Formula; Space group; Case; Theory; Lattice constant a [Å]; Lattice constant c [Å]; Mean distance from the doped site to its 2 nearest neighbours [Å]; Change in volume per atom [%]
BaRuO3 (barium ruthenate); P6_3mc, No. 186; F_O, 16.7% F; r²SCAN; 5.778; 5.050; 2.182; -0.351